First-principles data

a collision-limit estimate on ωB97M-V//PBE0-D3(BJ) predicts that the gas-phase reaction BMeF2 → BMeF + F (remark: not checked against measurements) has a log₁₀ of the upper-bound high-pressure-limit rate coefficient in s⁻¹ at 200 °C of -62.1, a log₁₀ of the upper-bound high-pressure-limit rate coefficient in s⁻¹ at 300 °C of -48.2 and a log₁₀ of the upper-bound high-pressure-limit rate coefficient in s⁻¹ at 400 °C of -38.5.

a collision-limit estimate on r²SCAN-D4//PBE0-D3(BJ) predicts that the gas-phase reaction Ti(vinyl)(NMe2)3 → Ti(NMe2)3 + vinyl (remark: not checked against measurements) has a log₁₀ of the upper-bound high-pressure-limit rate coefficient in s⁻¹ at 200 °C of -14.5, a log₁₀ of the upper-bound high-pressure-limit rate coefficient in s⁻¹ at 300 °C of -8.7 and a log₁₀ of the upper-bound high-pressure-limit rate coefficient in s⁻¹ at 400 °C of -4.7.

a collision-limit estimate on PBE0-D3(BJ) gives the gas-phase reaction Rh(iPr-amd)(chd) → Rh(chd) + iPr-amd (chd: 1,3-cyclohexadiene, iPr-amd: N,N'-diisopropylacetamidinato) (remark: not checked against measurements; a structure keeps a stray imaginary mode) a log₁₀ of the upper-bound high-pressure-limit rate coefficient in s⁻¹ at 200 °C of -23.5, a log₁₀ of the upper-bound high-pressure-limit rate coefficient in s⁻¹ at 300 °C of -15.7 and a log₁₀ of the upper-bound high-pressure-limit rate coefficient in s⁻¹ at 400 °C of -10.2.

a collision-limit estimate on PBE0-D3(BJ) gives the gas-phase reaction ZrCl3(OPh) → ZrCl3 + OPh (remark: not checked against measurements) a log₁₀ of the upper-bound high-pressure-limit rate coefficient in s⁻¹ at 200 °C of -26.0, a log₁₀ of the upper-bound high-pressure-limit rate coefficient in s⁻¹ at 300 °C of -18.2 and a log₁₀ of the upper-bound high-pressure-limit rate coefficient in s⁻¹ at 400 °C of -12.8.

a collision-limit estimate on ωB97M(2)//PBE0-D3(BJ) gives the gas-phase reaction BMe2Cl → BMe2 + Cl (remark: not checked against measurements) a log₁₀ of the upper-bound high-pressure-limit rate coefficient in s⁻¹ at 200 °C of -40.4, a log₁₀ of the upper-bound high-pressure-limit rate coefficient in s⁻¹ at 300 °C of -30.3 and a log₁₀ of the upper-bound high-pressure-limit rate coefficient in s⁻¹ at 400 °C of -23.2.

a collision-limit estimate on CCSD(T)//PBE0-D3(BJ) predicts that the gas-phase reaction BMe2(OMe) → BMe2 + OMe (remark: not checked against measurements) has a log₁₀ of the upper-bound high-pressure-limit rate coefficient in s⁻¹ at 200 °C of -44.1, a log₁₀ of the upper-bound high-pressure-limit rate coefficient in s⁻¹ at 300 °C of -33.0 and a log₁₀ of the upper-bound high-pressure-limit rate coefficient in s⁻¹ at 400 °C of -25.2.

a collision-limit estimate on ωB97M-V//PBE0-D3(BJ) gives the gas-phase reaction Ga(CF3)3 → Ga(CF3)2 + CF3 (remark: not checked against measurements) a log₁₀ of the upper-bound high-pressure-limit rate coefficient in s⁻¹ at 200 °C of -12.2, a log₁₀ of the upper-bound high-pressure-limit rate coefficient in s⁻¹ at 300 °C of -6.6 and a log₁₀ of the upper-bound high-pressure-limit rate coefficient in s⁻¹ at 400 °C of -2.7.

a collision-limit estimate on r²SCAN-D4//PBE0-D3(BJ) gives the gas-phase reaction CrO2Cl2 → CrOCl2 + O (remark: not checked against measurements) a log₁₀ of the upper-bound high-pressure-limit rate coefficient in s⁻¹ at 200 °C of -31.7, a log₁₀ of the upper-bound high-pressure-limit rate coefficient in s⁻¹ at 300 °C of -23.0 and a log₁₀ of the upper-bound high-pressure-limit rate coefficient in s⁻¹ at 400 °C of -16.9.